{"compound": "EuNiIr", "space_group": "P4122", "method": "r2SCAN+U, with Eu²⁺ and U = 5 eV", "position of the lowest unoccupied 4f level (r2SCAN+U) [eV]": 8.7, "position of the highest occupied 4f level (r2SCAN+U) [eV]": -0.8}
{"compound": "MoVC2", "space_group": "P63/mmc, hexagonal", "method": "DFT (PBE)", "formation enthalpy [eV/atom]": -0.28}
{"compound": "chalcopyrite GaCuS2", "space_group": "I-42d, tetragonal", "method": "an optimally tuned hybrid (PBE-based, with a spin-orbit correction)", "calculated difference between the minimum direct gap and the fundamental gap with the optimally tuned hybrid functional [eV]": 0.00}
{"compound": "InPd6Ta", "space_group": "P4/mmm, tetragonal", "method": "r2SCAN meta-GGA", "shear modulus of elasticity [GPa]": 83, "elastic modulus (E) [GPa]": 216}
{"compound": "NaGeB3", "space_group": "Amm2, orthorhombic", "method": "r2SCAN meta-GGA", "formation enthalpy [eV/atom]": -0.13}
{"compound": "CoK2O3", "space_group": "Cm, monoclinic", "method": "r2SCAN+rVV10", "magnetization M [μ_B/atom]": 0.00}
{"compound": "BeHg3Te2Cl4", "space_group": "Cc, monoclinic", "method": "HSE06 hybrid DFT", "calculated band-gap energy [eV]": 3.42}
{"compound": "AgCuYb2Sb2", "space_group": "P3m1, trigonal", "system": "no spin", "method": "r2SCAN meta-GGA", "V/N [A^3/atom]": 23.0}